First-principles data

Task: estimate the DFT (r2SCAN) result for Ba3OS2 (P-3m1, #164) (uniaxial strain ∥ [1-100]: +0.8%).
Answer: lowest optical phonon at the zone centre (negative if imaginary) 53.64 cm⁻¹

Q: What does DFT-PBEsol give for K6Au4BrCl (I4/mmm) (remark: without LO-TO splitting)?
A: The top optical phonon is 152 cm-1.

Q: What does SG4 give for Y2S (P4/nmm)?
A: The density of states within about 0.2 eV of the Fermi level is 0.837 states/eV per atom.

Q: What does hybrid DFT (HSE06) give for Mo4W3Ta (Pmmm, #47)?
A: The density of states within about 0.2 eV of the Fermi level is 0.422 states/eV per atom.

Task: estimate the PET-OMAD-S (machine-learned potential) result for Si3C2 (Cm) (+1.6% biaxial strain in the (001) plane).
Answer: volume 12 Å³/atom

Q: What does DFT (LDA) give for In2SSe2 (C2/m, #12)?
A: The volume is 24 Å³/atom.

Q: What does PBE0-1/3 give for ScSrBaSbO6 (Cm, #8)?
A: The calculated band gap is 7.5 eV.

Task: estimate the hybrid DFT (HSE06) result for orthorhombic chromium monoboride ([100]–[010] shear strain: +1.2%).
Answer: density of states within about 0.2 eV of the Fermi level 0.411 states/eV per atom, mean Fermi velocity 4.970 10⁵ m/s, energy relative to the unstrained cell 0.901 meV/atom and shear stress 3.001 GPa